Calculated properties

- galena (PbS) [Fm-3m], neutral missing S atom, 32-atom cell, Pb-rich: BLYP (remark: doubtful: it includes the strain energy of another functional's geometry) E_f 0.52 eV
- rhombohedral HfSn3S8 [R-3m], neutral missing S atom (next to 1 Hf and 2 Sn), 24-atom cell, from the pure elements: PBE E_f 1.12 eV
- trigonal WMoSSe3 [P3m1], neutral Mo antisite on the W site, 24-atom cell, from the pure elements: LDA (remark: doubtful: it includes the strain energy of another functional's geometry) E_f -0.38 eV
- Hg2Sb2Te5 [P-3m1], neutral Hg-on-Te antisite (next to 6 Hg), 36-atom cell, from the pure elements: PET-MAD-S 1.6 (machine-learned potential) (remark: doubtful: it includes the strain energy of another functional's geometry) E_f 0.29 eV